Calculated properties

Rb3GdF6 (C2) by r²SCAN → 4p orbital population per Rb atom (occupied states) 6.0, Rb 4p-band center vs. VBM (occupied states) -7.59 eV, 5d orbital population per Gd atom (occupied states) 1.0, Gd 5d-band center vs. VBM (occupied states) -1.92 eV, 4f orbital population per Gd atom (occupied states) 7.1, Gd 4f-band center vs. VBM (occupied states) -0.63 eV
cubic Rb₂TeBr₆ by r2SCAN+rVV10 → 4p orbital population per Rb atom (occupied states) 6.0, Rb 4p-band center vs. VBM (occupied states) -9.88 eV, 5s orbital population per Te atom (occupied states) 2.0, Te 5s-band center vs. VBM (occupied states) -10.87 eV, 5p orbital population per Te atom (occupied states) 2.9, 4p orbital population per Br atom (occupied states) 5.4
AlGa₂RuBa (P4/mmm) by r²SCAN → 4p orbital population per Ga atom (occupied states) 2.1, occupied Ga 4p band centre relative to EF -2.88 eV, 3p orbital population per Al atom (occupied states) 2.0, occupied Al 3p band centre relative to EF -2.96 eV
KUPuBr6 (P-31c) by r2SCAN+U → 5f orbital population per Pu atom (occupied states) 6.0, Pu 5f-band center vs. VBM (occupied states) -0.35 eV, 4p orbital population per Br atom (occupied states) 5.4, Br 4p-band center vs. VBM (occupied states) -4.85 eV
Ga₃CoZr₂ (Cm) by r²SCAN → 4d orbital population per Zr atom (occupied states) 3.1, occupied Zr 4d band centre relative to EF -2.04 eV, 3d orbital population per Co atom (occupied states) 7.8, occupied Co 3d band centre relative to EF -1.93 eV, 4s orbital population per Ga atom (occupied states) 1.0, occupied Ga 4s band centre relative to EF -7.08 eV
Ga₈Rh₂Co₃ (Cmmm) by r²SCAN → 3d orbital population per Co atom (occupied states) 8.0, occupied Co 3d band centre relative to EF -1.46 eV, 4d orbital population per Rh atom (occupied states) 8.4, occupied Rh 4d band centre relative to EF -2.76 eV, 4s orbital population per Ga atom (occupied states) 1.0, occupied Ga 4s band centre relative to EF -6.97 eV
IrCo₄Hf (F4̄3m) by r²SCAN → 5d orbital population per Hf atom (occupied states) 3.3, occupied Hf 5d band centre relative to EF -3.09 eV, 3d orbital population per Co atom (occupied states) 7.7, occupied Co 3d band centre relative to EF -3.02 eV, 5d orbital population per Ir atom (occupied states) 8.0, occupied Ir 5d band centre relative to EF -3.12 eV
InZnLa₃ (Cmcm) by r²SCAN → 5s orbital population per In atom (occupied states) 1.2, occupied In 5s band centre relative to EF -5.41 eV, 5p orbital population per In atom (occupied states) 2.2, occupied In 5p band centre relative to EF -1.39 eV
Y2MgFeC (P4/mmm) by r²SCAN → 4d orbital population per Y atom (occupied states) 2.3, occupied Y 4d band centre relative to EF -1.73 eV, 3d orbital population per Fe atom (occupied states) 6.7, occupied Fe 3d band centre relative to EF -2.28 eV, 2p orbital population per C atom (occupied states) 3.5, occupied C 2p band centre relative to EF -2.97 eV
MoW (P2₁/m) by r²SCAN → 5d orbital population per W atom (occupied states) 4.9, occupied W 5d band centre relative to EF -3.15 eV, 4d orbital population per Mo atom (occupied states) 5.2, occupied Mo 4d band centre relative to EF -3.08 eV
Cr₄UC₄ (I4/m) by r²SCAN → 6d orbital population per U atom (occupied states) 2.6, 5f orbital population per U atom (occupied states) 2.9, occupied U 5f band centre relative to EF -1.09 eV, 3d orbital population per Cr atom (occupied states) 5.0, occupied Cr 3d band centre relative to EF -2.71 eV, 2p orbital population per C atom (occupied states) 3.1
CrMo₅W₄ (P4/mmm) by r²SCAN → 5d orbital population per W atom (occupied states) 4.8, occupied W 5d band centre relative to EF -3.13 eV, 4d orbital population per Mo atom (occupied states) 5.2, occupied Mo 4d band centre relative to EF -3.05 eV, 3d orbital population per Cr atom (occupied states) 5.1, occupied Cr 3d band centre relative to EF -2.21 eV
Zn₅CuZr (P4/mmm) by r²SCAN → 4d orbital population per Zr atom (occupied states) 4.1, occupied Zr 4d band centre relative to EF -1.79 eV, 3d orbital population per Cu atom (occupied states) 9.8, occupied Cu 3d band centre relative to EF -3.47 eV, 3d orbital population per Zn atom (occupied states) 10, occupied Zn 3d band centre relative to EF -7.22 eV
Bi₂RuSc₈ (Immm) by r²SCAN → 3d orbital population per Sc atom (occupied states) 1.9, occupied Sc 3d band centre relative to EF -1.49 eV, 4d orbital population per Ru atom (occupied states) 7.5, occupied Ru 4d band centre relative to EF -2.63 eV, 6s orbital population per Bi atom (occupied states) 1.7, occupied Bi 6s band centre relative to EF -11.85 eV
In₄Ni₂La₃ (C2/m) by r²SCAN → 5d orbital population per La atom (occupied states) 2.1, occupied La 5d band centre relative to EF -1.99 eV, 4f orbital population per La atom (occupied states) 0.2, occupied La 4f band centre relative to EF -1.08 eV, 3d orbital population per Ni atom (occupied states) 8.9, occupied Ni 3d band centre relative to EF -1.37 eV
Al₃PtSc₃Ge₂ (P6̄2m) by r²SCAN → 4s orbital population per Ge atom (occupied states) 1.3, occupied Ge 4s band centre relative to EF -9.65 eV, 4p orbital population per Ge atom (occupied states) 3.2, occupied Ge 4p band centre relative to EF -3.60 eV
Ir₄RhLa₂B₄ (Fmmm) by r²SCAN → 5d orbital population per La atom (occupied states) 2.1, occupied La 5d band centre relative to EF -3.48 eV, 4f orbital population per La atom (occupied states) 0.2, occupied La 4f band centre relative to EF -2.55 eV, 4d orbital population per Rh atom (occupied states) 8.1, occupied Rh 4d band centre relative to EF -3.45 eV
InCdLiF₆ (P4₂nm) by r²SCAN → 2p orbital population per F atom (occupied states) 5.7, F 2p-band center vs. VBM (occupied states) -1.64 eV
InMg₂Rb₂Cl₇ (I4/mmm) by r2SCAN+rVV10 → 4p orbital population per Rb atom (occupied states) 6.0, Rb 4p-band center vs. VBM (occupied states) -9.32 eV, 5s orbital population per In atom (occupied states) 2.0, In 5s-band center vs. VBM (occupied states) -1.49 eV, 5p orbital population per In atom (occupied states) 0.7, 3p orbital population per Cl atom (occupied states) 5.7
RuTa3S6 (P6322) by r²SCAN → 4d orbital population per Ru atom (occupied states) 7.1, occupied Ru 4d band centre relative to EF -2.92 eV, 5d orbital population per Ta atom (occupied states) 4.0, 3p orbital population per S atom (occupied states) 4.4, occupied S 3p band centre relative to EF -4.80 eV
GdLaO₂Cl₂ (P4mm) by r²SCAN → 4f orbital population per Gd atom (occupied states) 7.1, Gd 4f-band center vs. VBM (occupied states) -2.53 eV, 2p orbital population per O atom (occupied states) 4.8, O 2p-band center vs. VBM (occupied states) -1.23 eV, 3p orbital population per Cl atom (occupied states) 5.4, Cl 3p-band center vs. VBM (occupied states) -1.87 eV
TiAl₂Cl₈ (C2/c) by r2SCAN+U+rVV10 → 3p orbital population per Al atom (occupied states) 1.4, 3d orbital population per Ti atom (occupied states) 2.6, Ti 3d-band center vs. VBM (occupied states) -1.17 eV, 3p orbital population per Cl atom (occupied states) 5.4, Cl 3p-band center vs. VBM (occupied states) -4.01 eV
Sr2IrCu3Ga4 (P-4m2) by r²SCAN → 5d orbital population per Ir atom (occupied states) 8.2, occupied Ir 5d band centre relative to EF -2.62 eV, 3d orbital population per Cu atom (occupied states) 9.7, occupied Cu 3d band centre relative to EF -3.23 eV, 4s orbital population per Ga atom (occupied states) 1.4, occupied Ga 4s band centre relative to EF -6.35 eV
Rh₄RuEu₂B₄ (Fmmm) by r²SCAN → 4d orbital population per Rh atom (occupied states) 8.1, occupied Rh 4d band centre relative to EF -3.17 eV, 2p orbital population per B atom (occupied states) 2.3, occupied B 2p band centre relative to EF -3.74 eV